Computed values

* a shorted capacitor of polar (Pca21) HfO2 (001) between Mo(110) electrodes, 8 cation planes thick, bcc Mo strained to fit the film, abrupt single-domain model, polarization counted from cubic fluorite, with 1/2 O added and 1/2 H added for each outermost cation at its top interface, polarized away from the top interface, at the interface that the polarization points away from: r2SCAN+rVV10 (remark: not checked against measurements) distance from the film's outermost cations to the electrode's first plane 3.08 Å, buckling of the electrode's first plane 0.30 Å, Bader charge of the nearer half of the electrode 7.92 e/nm², mean Bader charge of the film's outermost H -0.46 e, mean Bader charge of the film's outermost O -1.20 e, greatest height of the film's H beyond its outermost cations 1.69 Å
* adsorbed Sb monomer on the p(2×2) buckled-dimer phase of clean Si(100): r2SCAN+rVV10 (remark: this method missed its lab check on barriers; the adatom is metastable, as it's lower once it enters or rearranges the surface; a lower route may have been missed; probably depends on the cell's size) hopping diffusion barrier in the second easiest direction 1.026 eV
* abstraction IrH(CO)4(g) + O(g) → Ir(CO)4(g) + OH(g): PBE0-D3(BJ)//ωB97X-D3(BJ) (remark: the same calculation in ωB97M-V missed its lab check on transition metals' reaction enthalpies; strong spin-orbit coupling is left out) reaction enthalpy at 298 K -131.5 kJ/mol
* a bilayer of GaSe-type GaInSe2 (Se-Ga-In-Se from the bottom) on SnSe2 in AbC CbbC stacking, sites lettered from the bottom, anions in capitals, strained to a common lattice: HSE06-D3(BJ) on r2SCAN+rVV10 geometries (remark: not checked against measurements) electrostatic potential step (vacuum above minus below) -245.5 mV
* amorphous indium gallium zinc oxide with an atomic ratio of In:Ga:Zn = 1:2:1, O atom (bonded to 1 In and 2 Ga; to 2 In and 2 Ga without the defect; 3.08 Å from the defect) at an O vacancy holding one H (charge -1; as H on metal; the missing O was bonded to 1 In and 2 Zn; nearest metals Zn at 1.7 Å, Zn at 1.9 Å, In at 2.3 Å, Ga at 3.3 Å and Ga at 3.7 Å): DFT-r2SCAN (remark: such values missed their lab check; a learned potential made the glass; metals trap two of the electrons, and in HSE06 such forms are almost never as stable as charge +1) quadrupole coupling C_Q of ¹⁷O 3.75 MHz, field-gradient asymmetry η 0.70
* a shorted capacitor of polar (Pca21) Hf0.5Zr0.5O2 (001) between Mo(110) electrodes, 8 cation planes thick, ordered alloy, bcc Mo strained to fit the film, abrupt single-domain model, polarization counted from cubic fluorite, with Sc in place of all the outermost cations and 1/2 O removed for each outermost cation at its top interface, polarized away from the top interface: RPBE on r2SCAN+rVV10 geometries (remark: not checked against measurements) shift of the top interface's electron barrier from the stoichiometric interface's 0.93 eV
* IrAl (space group Pm-3m), W migration by the vacancy mechanism, on Ir's site, paired with a vacancy of Ir: optB86b-vdW on r2SCAN geometries (remark: not checked against measurements; a structure wasn't relaxed in its final electronic state; an upper bound; activation energies built on it missed their lab check) migration barrier (in all three dimensions) 4.55 eV, top of the highest hop in which the guest moves (above the lowest guest-vacancy pair) 4.29 eV
* SiO2 on Si0.75Ge0.25(001) strained to Si, Ge vacancy (charge 0; 2.1 Å into the Si0.75Ge0.25 from the interface; nearest its centre are Si at 0.8 Å, Si at 2.1 Å and O at 2.2 Å) in a stack: PBEsol on HSE06 geometries (remark: atoms' shifts narrowly missed their lab check; one small model of the interface; the alloy is an ordered stand-in) initial-state Si 2p binding-energy shift caused by the defect (one atom 0.8 Å from the defect's centre) 0.41 eV, initial-state Si 2p binding-energy shift caused by the defect (one atom 2.1 Å from the defect's centre) -0.33 eV, initial-state O 1s binding-energy shift caused by the defect (one atom 2.2 Å from the defect's centre) -0.22 eV, initial-state Ge 2p binding-energy shift caused by the defect (one atom 2.3 Å from the defect's centre) -0.20 eV, initial-state Si 2p binding-energy shift caused by the defect (one atom 2.4 Å from the defect's centre) -0.32 eV, initial-state O 1s binding-energy shift caused by the defect (one atom 2.4 Å from the defect's centre) -0.51 eV
* wurtzite GaN (space group P6_3mc, No. 186), Sn(Ga)–V(Ga), global-minimum configuration found for each charge state: DD-r2SCAN (remark: not checked against measurements) transition level above valence band (-1/-2) 2.27 eV, pressure coefficient of the transition level's height above the valence band (-1/-2) 4 meV/GPa, pressure coefficient of the transition level's depth below the conduction band (-1/-2) 33 meV/GPa
* O vacancy with added 2 H near the interface of SiO2 on Si(001) (model 3), distance from interface 1 into the amorphous SiO2: 1.8 Å: DFT-r2SCAN (remark: one site in one model; its depth differs with its charge; not checked against measurements) binding energy (positive if bound) relative to 2 free H atoms (charge 0 before and after) 5.44 eV, binding energy (positive if bound) relative to 2 free H atoms (Fermi level at the VBM of Si) 5.44 eV, binding energy (positive if bound) relative to 2 free H atoms (Fermi level at mid-gap of Si) 5.44 eV, binding energy (positive if bound) relative to 2 free H atoms (Fermi level at the CBM of Si) 5.44 eV
* beta-Si3N4 (space group P63/m), Ag on Si's site, charge 0, spin 3/2, about Cs symmetry, nucleus: Si with 4 N at 1.72 to 1.73 Å, 1.73 Å from the atom with the most spin, the higher in axial coupling's size of 2 such: DD-PBE0 on HSE06 geometries (remark: the isotropic part lacks core polarization) isotropic ²⁹Si hyperfine coupling a 8.46 MHz, axial ²⁹Si hyperfine coupling b (A∥ = a + 2b) -0.45 MHz
* zero-bias MIM junction of FE HfO2(001) (Pca2_1) with W(110) on both sides, 8 cation planes thick, bcc W strained to fit the film, abrupt single-domain model, polarization counted from cubic fluorite, with 1/2 O added for each outermost cation at its top interface, polarized toward the top interface: r2SCAN+rVV10 (remark: not checked against measurements) out-of-plane electric field in the film (negative if it opposes the polarization) 1.7 MV/cm
* interstitial O near the monoclinic ZrO2(001)/amorphous SiO2 interface, site in a-SiO2 at 4.1 Å from interface no. 1, coordinated by 2 Si in the 0 state and by 2 Si in the -2 state: DFT-HSE06 (remark: one site in one model; a metastable level; the defect moves or rebonds away from this site; this method missed its lab check) transition level above valence band of monoclinic ZrO2 (0/-1) 3.55 eV, transition level below conduction band of monoclinic ZrO2 (0/-1) 1.65 eV, transition level above valence band of amorphous SiO2 (0/-1) 4.11 eV, transition level below conduction band of amorphous SiO2 (0/-1) 3.36 eV
* NH2 on fluorinated MgO(111) carrying 13.1 bridge-bonded F per nm², undissociated, 1.09 molecules/nm²: r2SCAN+rVV10 shortest nonbonded distance from adsorbate N to surface Mg 3.43 Å, largest change in N-H bond length on adsorption 0.000 Å
* the gas-phase protolysis Al(CH3)2Cl + CH3CH(CH3)OH → Al(CH3CH(CH3)O)(CH3)Cl + CH4: r2SCAN-D4//ωB97X-D3(BJ) reaction enthalpy at 298 K -143.9 kJ/mol
* HfSiO4 (amorphous), reaction Si-O + H2S → Si-SH + H-O of one molecule with one Si-O bond, one reaction site chosen for a low transition state: 1.63 Å bond, attacked Si 4-fold coordinated by O, leaving O linked to 1 Si and 1 Hf at 121° from the bond: PBE0-D3(BJ) on r2SCAN+rVV10 geometries (remark: a learned potential made the glass; the highest of 2 saddles) calculated gap of the cell at Γ (at the transition state) 5.76 eV
* amorphous In-Ga-O with In:Ga = 1:2, O atom (neighbours Ga at 1.88 Å (which has 4 O), Ga at 1.90 Å (4 O), Ga at 1.91 Å (4 O); 2.08 Å from the defect) at an O vacancy (charge +2; the missing O was bonded to 3 Ga; nearest metals Ga at 2.0 Å, Ga at 2.1 Å, Ga at 2.2 Å, In at 3.2 Å and Ga at 3.7 Å): LAK on r2SCAN geometries (remark: such values missed their lab check; a learned potential made the glass; includes a lasting rearrangement of the glass) quadrupole coupling C_Q of ¹⁷O 6.56 MHz, field-gradient asymmetry η 0.27
* bare Ir(111) substrate, ordered monolayer of the phosphonic acid C2H7O3P (R-PO(OH)2 → RPO3H* + ½ H2, R = ethyl), 1-molecule cell, 3.93 molecules/nm²: optB88-vdW on rev-vdW-DF2 geometries (remark: not checked against measurements; a thicker slab probably binds a little more strongly) reaction energy per molecule (from the uncoated surface and the gas, negative if favourable) -1.59 eV
* gas-phase ligand exchange between RuF5 and TiCl4 to form RuClF4 and TiCl3F: ωB97X-D3(BJ) Ru-Cl distance (new bond in the first product) 2.14 Å, Ru-Cl Mayer bond order (new bond in the first product) 1.23, Hirshfeld charge on the Ru in the first product 0.91 e, Ti-F distance (new bond in the second product) 1.73 Å, Ti-F Mayer bond order (new bond in the second product) 1.03, Hirshfeld charge on the Ti in the second product 0.52 e
* reduced-density amorphous InGaZnO4 (ρ = 4.75 g cm⁻³), O atom (of a hydroxyl; neighbours Zn at 1.98 Å (which has 4 O), Zn at 2.10 Å (3 O), In at 2.54 Å (6 O); H at 0.966 Å; 0.97 Å from the defect) at interstitial H (charge -1; as a hydroxyl; nearest metals Zn at 2.6 Å, Zn at 2.7 Å, In at 3.0 Å, Ga at 3.5 Å and In at 3.8 Å): DFT-r2SCAN (remark: not checked against measurements; a learned potential made the glass; the structure isn't a minimum in HSE06; metals trap two of the electrons, and in HSE06 such forms are almost never as stable as charge +1; includes a lasting rearrangement of the glass; without the cell's charged background, about 0.2 eV higher per unit of positive charge; with the core hole its sign may differ) initial-state O 1s binding-energy shift (relative to its element's mean in the defect-free film) 0.65 eV, initial-state O 1s binding-energy shift (relative to the same atom without the defect) 0.75 eV
* Mo(N(CH3)2)3 adsorbed on Mo/Si-terminated tetragonal MoSi2(110): r2SCAN+rVV10//rev-vdW-DF2 (remark: the same calculation in rev-vdW-DF2 missed its lab check) formation energy (against Mo(s), CH4(g), NH3(g) and H2(g)) 4.10 eV
* protolytic elimination of CH4 from Ta(CH3)2(OH)Cl2 + H2O to form Ta(CH3)(OH)2Cl2 in the gas phase: transition-state theory with Eckart tunneling on PBE0-D3(BJ)//ωB97X-D3(BJ) (remark: the same calculation in ωB97M-V missed its lab check on rates) log10 of the rate constant in cm³ molecule⁻¹ s⁻¹ (100 °C, high-pressure limit) -17.9, log10 of the rate constant in cm³ molecule⁻¹ s⁻¹ (200 °C, high-pressure limit) -17.1, log10 of the rate constant in cm³ molecule⁻¹ s⁻¹ (300 °C, high-pressure limit) -16.5, log10 of the rate constant in cm³ molecule⁻¹ s⁻¹ (400 °C, high-pressure limit) -16.1
* ordered Hf0.5Zr0.5O2 (space group Pc, No. 7), Al(Zr)–V(O), polar orthorhombic phase, Hf and Zr in alternate (001) planes, charge 0, spin 1/2, on the O site with 2 Hf and 2 Zr at a mean 2.19 Å, about C1 symmetry, nucleus: Zr with 6 O at 2.04 to 2.24 Å, with the most spin: r2SCAN on HSE06 geometries (remark: hardly checked against measurements for such a metal; much of the isotropic part may be the PAW potential's error; the isotropic part is numerically unsure by about 3 MHz; the orbital term is left out, and may be large; the isotropic part lacks core polarization; in a test radical the isotropic part was over 25% off the all-electron value) isotropic ⁹¹Zr hyperfine coupling a -78.8 MHz
* alpha-AlF3, Pt(Al) defect: DFT-r2SCAN (remark: this charge state isn't settled) distance from the Pt atom to its nearest neighbour, F (charge +1) 1.94 Å, displacement of the Pt atom from the lattice site (charge +1) 0.01 Å, distance from the Pt atom to its nearest neighbour, F (charge 0) 1.98 Å, displacement of the Pt atom from the lattice site (charge 0) 0.01 Å, distance from the Pt atom to its nearest neighbour, F (charge -1) 2.14 Å, displacement of the Pt atom from the lattice site (charge -1) 0.00 Å
* *NH2 → *NH + *H over Rh(100): RPBE//rev-vdW-DF2 activation barrier from the adsorbed reactant 1.22 eV
* third transition state in the aqueous cleavage of the Si-Sb bond of Si(OH)3-SbH2 (a cluster model of antimony-doped silicon) by HF, 3 further explicit waters, etchant at 1 mol/L, associative path; at this point: H transfer: B3LYP-D4/C-PCM Si-Sb distance (bond to the leaving group) 5.423 Å, magnitude of the imaginary frequency 897 cm-1
* quartz (SiO2) (space group P3_221, No. 154), C(Si)–Ge(Si), global-minimum configuration found for each charge state: DD-r2SCAN (remark: the supercell may bias an open shell's anisotropy; not checked against measurements) lowest principal value of the elastic dipole (positive if it expands the crystal) (charge +1, Fermi level at the valence band top) -6.2 eV, middle principal value of the elastic dipole (positive if it expands the crystal) (charge +1, Fermi level at the valence band top) -5.1 eV, highest principal value of the elastic dipole (positive if it expands the crystal) (charge +1, Fermi level at the valence band top) 2.3 eV
* surface-hydroxylated m-HfO2(-111) (2.3 OH_t and 2.3 OH_br per nm²), C atom (bonded to 3 H and Zn) of intact adsorbed ZnMe2, areal coverage of 0.76 per square nanometer: HSE06 ΔSCF on r2SCAN+rVV10 geometries (remark: not checked against measurements) core-level C 1s binding-energy shift (relative to C bonded to 3 H and Zn in gaseous ZnMe2) -1.12 eV
* zinc-blende InP (space group F-43m, No. 216), B(In) defect, charge state q = 0: HSE06 (partly with r2SCAN force constants) + T-matrix (remark: not checked against measurements) lowest resonant phonon-scattering frequency (sharp or broad, from the scattering phase shifts) 3.3 THz
* carbon-doped AlP (F-43m) with a dopant concentration of 7.6×10²⁰ atoms/cm³ (3.12% of the aluminum replaced), neutral dopants in a periodic supercell, undoped r2SCAN lattice parameters, without SOC: HSE06 on r2SCAN geometries (remark: not checked against measurements; other states lie between the host-like edges) calculated change in the band gap on doping (between the host-like band edges) -0.026 eV, calculated gap between the doped cell's filled and empty bands (at the sampled k-points) 0.179 eV
* (111)-oriented bixbyite In2O3 with a clean surface, reaction In(OCH3)* + CH3OH(g) → In(OCH3)2* + H* (on O) at a top In atom (originally bonded to 5 O), 1.78 nm² surface cell: ωB97M-V//r2SCAN+rVV10 (remark: not checked against measurements; a state may be metastable) reaction energy of the ligand's uptake -0.95 eV
* Mo3Si (space group Pm-3n, No. 223), Ni(i) diffusion: PBEsol on r2SCAN geometries (remark: not checked against measurements) migration barrier (in all three dimensions) 0.53 eV, solution energy at the highest saddle (against bulk Ni) 5.18 eV